Ta₆FeRu (Amm2), (1,1) superlattice / DFT (PBEsol) / D(E) averaged from about 0.4 eV below to about 0.4 eV above EF 0.697 states/eV per atom / polycrystalline shear modulus in the Voigt-Reuss-Hill approximation 88.07 GPa / Young's modulus E in the Hill approximation 234.7 GPa / maximum zone-centre phonon frequency ω_max of the modelled cell 207.9 cm⁻¹ / polycrystalline Poisson's ratio ν (Hill average) 0.333 / speed of sound (longitudinal, polycrystalline) 4.676 km/s